Computed values

PET-MAD-S 1.6 (machine-learned potential) predicts that Li in Im-3m has a bulk modulus of 12 GPa. When Li (Im-3m) is measured, the bulk modulus is 11.5 GPa (compressibility).

MACE-MPA-0 (machine-learned potential) predicts that orthorhombic NbMo in Cmmm, No. 65 has a bulk modulus of 250 GPa.

MACE-MPA-0 (machine-learned potential) gives tetragonal CTiO4 in I4_1/amd, No. 141 a bulk modulus of 187 GPa.

rigid-ion Morse (force field) predicts that perovskite MgGeO3 in Pnma has a bulk modulus of 219 GPa. Experimentally, MgGeO3 (Pnma) has a bulk modulus of 229 GPa (perovskite).